Calculated properties

Formula & Symmetry & Functional & Volume per atom [Å3/atom] \\
\hline
LaMgRu2Ge2 & P4mm & r2SCAN & 20 \\